Computed values

Compound	Space group	Case	Functional	Remark	Result
amorphous HfO2 with 6.7 OH per nm²	-	reaction [C4H12NSi]* + Ru(tmm)(CO)3 → [C4H12NSi]Ru(tmm)(CO)2* + CO (Ru(tmm)(CO)3 = tricarbonyl(trimethylenemethane)ruthenium) at a full inhibitor layer of bis(dimethylamino)dimethylsilane (bound by SiMe2(NMe2)2 + H* → SiC4H12N* + C2H7N; 1.7 per nm²), 1.19 nm² cell, gas at 10 Pa	transition-state theory on rev-vdW-DF2//r2SCAN+rVV10	not checked against measurements; an unconfirmed saddle; one patch of a glass that a learned potential made; with estimated vibrations	log10 of the site-normalised net rate (s⁻¹) at 150 °C, parallel reactions not considered -21.2; log10 of the site-normalised net rate (s⁻¹) at 250 °C, parallel reactions not considered -17.2; log10 of the site-normalised net rate (s⁻¹) at 350 °C, parallel reactions not considered -14.5
YMgPd	P-62m	at the r2SCAN equilibrium geometry	DFT-HSE06	-	mean Fermi velocity vF 4.48 ×10⁵ m/s
clean TiN(100)	-	pentakis(dimethylamido)tantalum adsorbed, 1.16 nm² supercell, gas pressure 10 Pa	transition-state theory on optB88-vdW//r2SCAN+rVV10	not checked against measurements; crowded by its periodic images	log10(equilibrium coverage) of the molecularly adsorbed species at 250 °C, as a fraction of sites and with reactions neglected -3.6
gas-phase dissociative ionization e⁻ + SiPhF2 → SiF2 + Ph⁺ + 2 e⁻	-	-	B2GP-PLYP-D3(BJ)//ωB97X-D3(BJ)	not checked against measurements	thermochemical onset at 0 K 10.44 eV
reaction CO* → C* + O* on Si-terminated tetragonal WSi2(112)	-	-	harmonic transition-state theory on optB88-vdW//rev-vdW-DF2	the same calculation in rev-vdW-DF2 missed its lab check on barriers; the surface itself rearranges	log10(kf/s⁻¹) at 200 °C 3.4; log10(kf/s⁻¹) at 300 °C 4.9; log10(kf/s⁻¹) at 400 °C 5.9; base-10 logarithm of the per-site reverse rate constant in s⁻¹ at 300 °C and unit coverages -1.1; log10 of the reactive uptake coefficient per gas-surface collision at T = 300 °C -4.4
hydroxylated rutile-phase SnO2(110) bearing 4.7 terminal and 4.7 bridging OH groups per nm²	-	reaction OH* + MeSO3H → O3SMe* + H2O (surface group's replacement), slab model with a 1.29 nm² lateral cell	rev-vdW-DF2//r2SCAN+rVV10	not checked against measurements; sensitive to the slab's thickness	barrier height with respect to an intermediate 0.58 eV; transition state energy with respect to the isolated reactants -0.25 eV; reverse barrier from the adsorbed products 0.81 eV; overall energy barrier including desorption (largest rise from any state to a later one) 0.58 eV
polar orthorhombic Hf0.5Zr0.5O2 (space group 29) with a cation-site Si fraction of 6.25%	-	(001) film, -3% biaxial strain, Hf15Zr15Si2O64 SQS cell, single domain, axis 1 = long axis, axis 3 ∥ P (fluorite reference)	DFT-r2SCAN	not checked against measurements	e31 -0.85 C/m2; e32 -1.67 C/m2; e15 0.03 C/m2; e24 0.87 C/m2
zinc-blende BP	F-43m	point defect W_{B}, charge state -1, free-carrier scattering neglected	HSE06 (partly with r2SCAN force constants) + T-matrix and Boltzmann transport	the same calculation in r2SCAN missed its lab check on dopants that give free carriers; from a small supercell, whose images affect the defect strongly	phononic thermal conductivity at 300 K with 1 × 10¹⁷ defects per cubic centimeter 526 W m-1 K-1; phonon thermal conductivity at 300 K and a defect density of 1 × 10¹⁸ cm⁻³ 479 W m-1 K-1; lattice thermal conductivity (LTC) with 1 × 10^19 defects/cm^3 at T = 300 K 321 W m-1 K-1; lattice contribution to the thermal conductivity at 300 K with 1 × 10²⁰ defects per cm³ 118 W m-1 K-1